{"compound": "strontium gold silicide SrAuSi₃", "space_group": "I4mm", "method": "GGA-PBE", "formation energy [eV per atom]": -0.37}